Simulation summary

When YBiOS$_{2}$ (Ima2) is calculated with mBEEF, the conduction-band effective mass is 0.27 mₑ.

When Cs6OTeS (P3m1) is calculated with r²SCAN, the conduction-band effective mass is 0.41 mₑ.

We ran LDA+SOC on K$_{3}$RbBeAs$_{2}$ (R3m) and found that its conduction-band effective mass is 0.25 mₑ.

We ran r2SCAN+D3(BJ) on Ga$_{2}$S$_{5}$ (C2/m) and found that its conduction-band effective mass is 0.35 mₑ.

When Li7O2I3 (I4/mmm) is calculated with vdW-DF3-opt1, the conduction-band effective mass is 0.86 mₑ.

When CuAg3Si2Se6 (P1) is calculated with PBEsol, the conduction-band effective mass is 0.09 mₑ.

We ran r2SCAN+D3(BJ) on HgAlSF (P3m1) (remark: doubtful) and found that its conduction-band effective mass is 0.42 mₑ.

We ran AM05 on Mg$_{2}$Si$_{2}$P$_{3}$Sb (C2) and found that its conduction-band effective mass is 0.30 mₑ.

We ran PBEsol on RbYIn$_{2}$I$_{6}$ (R3) (remark: doubtful) and found that its conduction-band effective mass is 1.76 mₑ.

We ran rVV10 on In2AsPSe8 (P1) (remark: doubtful: the gap is so narrow that the bands may be inverted) and found that its conduction-band effective mass is 0.44 mₑ.

We ran TPSS on Al3AsSb2 (I-4m2) and found that its conduction-band effective mass is 0.15 mₑ.

When Mg$_{2}$AgInS$_{4}$ (Cm) is calculated with PBEsol, the conduction-band effective mass is 0.17 mₑ.